Calculated properties

compound	space group	functional	mean electron mass [m_e]
YPbO₂Cl	I4mm	MVS	0.58